{"compound": "NbRbSe4Tl2", "space_group": "I-42m, No. 121", "system": "at p = 2 GPa", "method": "r²SCAN", "wavenumber of the lowest-lying optical phonon at the Brillouin zone centre (negative if imaginary) [cm-1]": 24.82}
{"compound": "MgZrNi2", "space_group": "Amm2", "method": "SevenNet-l3i5 (machine-learned potential)", "cell volume per atom [Å³/atom]": 16.1}